Computed values

KAg3Sn4Ge3Si3As12 (R3), temperature: 300, bands: hse06, doping: 19 / r2SCAN's bands fitted to HSE06's (with spin-orbit coupling) / HSE06+SOC band gap of the bands used (negative for band overlap): 0.50 eV